First-principles data

Task: estimate the SevenNet-0 (machine-learned potential) result for monoclinic TiGeSi (010) (space group C2/c) (8.3 Å thick film).
Answer: surface energy 1.07 J/m²